Computed values

Task: estimate the HISS result for a near-interface interstitial H atom in the Al2O3-on-In0.5Ga0.5As(110) stack (0.1 Å into the In0.5Ga0.5As from interface 2, the lower (110) face of In0.5Ga0.5As against Al2O3, bonded to 1 As at charge +1, bonded to 1 Ga at charge -1) (remark: one site in one model; a metastable level in HSE06; the same calculation in HSE06 missed its lab check).
Answer: trap energy E_T − E_V for the 0/-1 transition, with respect to the In0.5Ga0.5As valence band 0.27 eV

Q: What does r2SCAN+rVV10 give for free-standing monolayer h-BN with a four-atom hole (one N and its three neighbours) whose 6 rim atoms each carry one H, plus one adsorbed Sr atom (where it lands) (remark: this method missed its lab check)?
A: The normal distance to the central plane of the 2D layer is 3.07 Å.

Q: What does harmonic transition-state theory on RPBE//rev-vdW-DF2 give for the reaction CHNH* → HCN* + H* on Al-terminated NiAl(100)?
A: The log10 of the rate constant of the forward reaction in s⁻¹ at 200 °C is -6.3, the log10 of the rate constant of the forward reaction in s⁻¹ at 300 °C is -2.7, the log10 of the rate constant of the forward reaction in s⁻¹ at 400 °C is -0.3 and the log10 k_b (s⁻¹ per site, unit coverages) at 300 °C is 0.0.

Q: What does PBEsol on HSE06 geometries give for Y on the Hf site in polar orthorhombic hafnium oxide (Pca2_1, no. 29) (charge +1, spin 1, about C1 symmetry, nucleus: Hf with 7 O at 2.02 to 2.18 Å, 2.18 Å from the atom with the most spin) (remark: a lower, rearranged state exists; the defect's images may have set the spin's place; the electron may be partly the host's own; the isotropic part lacks core polarization)?
A: The isotropic hyperfine coupling constant of ¹⁷⁷Hf is -11.1 MHz and the ¹⁷⁷Hf anisotropic hyperfine parameter b (A∥ = a + 2b) is -0.22 MHz.

Task: estimate the r2SCAN on HSE06 geometries result for a defect pair of N on the C site and B on the C site in zinc-blende silicon carbide (3C polytype, charge +1, spin 1/2, about Cs symmetry, nucleus: C with 4 Si at 1.87 to 1.89 Å, 3.1 Å from the atom with the most spin, mean of 2 alike).
Answer: integrated spin magnetization in the atom's Voronoi volume 0.023 electrons

Q: What does HISS give for a defect pair of the O self-interstitial and W on the In site in IGZO (P2/m, no. 10) (with its cations ordered, on the In site with 6 O neighbours at a mean 2.19 Å, net spin 0 μB at charge +3 and 1 μB at charge +2, in a metastable form at charge +2) (remark: one charge is never the lowest (negative U); such values missed their lab check)?
A: The spectral width of the emission at T = 0 K (h⁺ capture, initial q = +2) is 0.45 eV.

Q: What does r2SCAN+rVV10 with PBEsol's Born charges and ε∞ give for a perovskite cell of 8 BaZrO3 units with 1 of its zirconium atoms replaced by cerium (stress-free, space group R-3, pseudocubic axes a ≤ b ≤ c, single domain at 0 K and fixed strain) (remark: this method missed its lab check)?
A: The orientationally averaged static dielectric constant is 47.8, the ε_a(0) is 47.8, the static relative permittivity along the b axis is 47.8 and the static dielectric tensor component ε_cc is 47.8.

Task: estimate the r2SCAN+rVV10//rev-vdW-DF2 result for the reaction CH2NH2* → CH2* + NH2* on Si/Ti-terminated Ti5Si3(0001) (remark: not checked against measurements; run without spin, with rev-vdW-DF2's change with spin added; the program warned about an electronic state).
Answer: ΔE of reaction with adsorbates at infinite separation -0.85 eV

Task: estimate the DFT-r2SCAN result for an O atom (neighbours Ga at 1.87 Å (which has 4 O), In at 2.19 Å (6 O), In at 2.33 Å (6 O), In at 2.46 Å (7 O)) in amorphous In-Ga oxide (In:Ga = 3:1) (defect-free, quenched sample 7) (remark: not checked against measurements; a learned potential made the glass).
Answer: initial-state oxygen 1s core-electron binding energy minus its mean value in the film without defects 0.10 eV

Task: estimate the RPBE on rescaled r2SCAN geometries result for an additional O atom in a-W50Si20N30 (mean over cells, most stable site half filled in equilibrium with ideal triplet O2 gas) (remark: not checked against measurements; a learned potential made the glass).
Answer: gas pressure at 25 °C as log₁₀(p/bar) -78.0, gas pressure at 100 °C as log₁₀(p/bar) -60.4 and gas pressure at 400 °C as log₁₀(p/bar) -29.2

Task: estimate the LAK on r2SCAN geometries result for a Ga atom (bonded to 4 O; 3.70 Å from the defect) at an O vacancy holding one H (charge +1; as H on metal; the missing O was bonded to 3 Ga; nearest metals Ga at 1.7 Å, Ga at 1.9 Å, Ga at 2.2 Å, In at 3.2 Å and Ga at 3.7 Å) in amorphous indium gallium oxide with an atomic In:Ga ratio of 1:2 (remark: such values missed their lab check; a learned potential made the glass; includes a lasting rearrangement of the glass).
Answer: gallium-71 quadrupolar coupling C_Q -18.5 MHz

Q: What does DFT-r2SCAN give for a Ga atom (bonded to 4 O; 3.37 Å from the defect) at an O vacancy holding one H (charge -1; as H on metal; the missing O was bonded to 3 In and 1 Zn; nearest metals Zn at 1.7 Å, In at 1.9 Å, In at 2.0 Å, In at 2.4 Å and Ga at 3.7 Å) in amorphous phase of In-Ga-Zn-O with 2:1:1 cation stoichiometry (remark: not checked against measurements; a learned potential made the glass; it may ionize in a larger cell; metals trap two of the electrons, and in HSE06 such forms are almost never as stable as charge +1; without the cell's charged background, about 0.2 eV higher per unit of positive charge; with the core hole its sign may differ)?
A: The initial-state gallium 1s core-electron binding energy minus its mean value in the film without defects is 0.00 eV and the initial-state chemical shift of the Ga 1s XPS binding energy from the same atom's defect-free value is -0.06 eV.